Ta2NbCr (P4/mmm) / r2SCAN / intraband plasma frequency 6.27 eV / r.m.s. Fermi speed 4.72 ×10⁵ m/s / ρλ 6.36 ×10⁻¹⁶ Ω m² / ħω_p,min 4.39 eV / highest plasma frequency ωp in any direction 7.02 eV / ρ × λ (best axis) 5.09 ×10⁻¹⁶ Ω m²
Ag2ZnF5 (Cmcm) / r2SCAN / intraband plasma frequency 1.45 eV / r.m.s. Fermi speed 2.37 ×10⁵ m/s / ρλ 55.2 ×10⁻¹⁶ Ω m² / ħω_p,min 0.11 eV / highest plasma frequency ωp in any direction 2.50 eV / ρ × λ (best axis) 18.6 ×10⁻¹⁶ Ω m²
MgAg3Zn2 (P4/mmm) / r2SCAN / intraband plasma frequency 8.37 eV / r.m.s. Fermi speed 13.4 ×10⁵ m/s / ρλ 9.63 ×10⁻¹⁶ Ω m² / ħω_p,min 7.35 eV / highest plasma frequency ωp in any direction 8.84 eV / ρ × λ (best axis) 8.75 ×10⁻¹⁶ Ω m²
FeNi12Rh5 (Cmmm) / r2SCAN / intraband plasma frequency 4.79 eV / r.m.s. Fermi speed 3.41 ×10⁵ m/s / ρλ 9.59 ×10⁻¹⁶ Ω m² / ħω_p,min 4.51 eV / highest plasma frequency ωp in any direction 5.03 eV / ρ × λ (best axis) 8.74 ×10⁻¹⁶ Ω m²
Ag2AuZn7 (Cm) / r2SCAN / intraband plasma frequency 7.18 eV / r.m.s. Fermi speed 11.2 ×10⁵ m/s / ρλ 11.1 ×10⁻¹⁶ Ω m² / ħω_p,min 6.82 eV / highest plasma frequency ωp in any direction 7.63 eV / ρ × λ (best axis) 9.99 ×10⁻¹⁶ Ω m²
Sc4Pd2Ag (R-3m) / r2SCAN / intraband plasma frequency 3.49 eV / r.m.s. Fermi speed 3.56 ×10⁵ m/s / ρλ 15.1 ×10⁻¹⁶ Ω m² / ħω_p,min 3.40 eV / highest plasma frequency ωp in any direction 3.68 eV / ρ × λ (best axis) 13.3 ×10⁻¹⁶ Ω m²
ScHfNi2Sn2 (P3m1) / r2SCAN / intraband plasma frequency 2.54 eV / r.m.s. Fermi speed 2.65 ×10⁵ m/s / ρλ 22.4 ×10⁻¹⁶ Ω m² / ħω_p,min 2.32 eV / highest plasma frequency ωp in any direction 2.64 eV / ρ × λ (best axis) 20.9 ×10⁻¹⁶ Ω m²
Mn3PtTe8 (R-3m) / r2SCAN+rVV10 / intraband plasma frequency 3.13 eV / r.m.s. Fermi speed 5.06 ×10⁵ m/s / ρλ 26.4 ×10⁻¹⁶ Ω m² / ħω_p,min 2.82 eV / highest plasma frequency ωp in any direction 3.28 eV / ρ × λ (best axis) 24.4 ×10⁻¹⁶ Ω m²
ZrRu6Al5 (Immm) / r2SCAN / intraband plasma frequency 4.31 eV / r.m.s. Fermi speed 3.50 ×10⁵ m/s / ρλ 10.5 ×10⁻¹⁶ Ω m² / ħω_p,min 3.80 eV / highest plasma frequency ωp in any direction 4.66 eV / ρ × λ (best axis) 9.67 ×10⁻¹⁶ Ω m²
ordered Hf0.125Ti0.875N (Fm-3m) / r2SCAN / intraband plasma frequency 6.84 eV / r.m.s. Fermi speed 6.54 ×10⁵ m/s / ρλ 7.15 ×10⁻¹⁶ Ω m²
SmCu2Ge2 (I4/mmm) / r2SCAN / intraband plasma frequency 5.08 eV / r.m.s. Fermi speed 8.47 ×10⁵ m/s / ρλ 16.6 ×10⁻¹⁶ Ω m² / ħω_p,min 5.06 eV / highest plasma frequency ωp in any direction 5.10 eV / ρ × λ (best axis) 15.0 ×10⁻¹⁶ Ω m²
MgAu5As (P4/mmm) / r2SCAN / intraband plasma frequency 6.87 eV / r.m.s. Fermi speed 10.1 ×10⁵ m/s / ρλ 11.1 ×10⁻¹⁶ Ω m² / ħω_p,min 6.68 eV / highest plasma frequency ωp in any direction 7.23 eV / ρ × λ (best axis) 10.4 ×10⁻¹⁶ Ω m²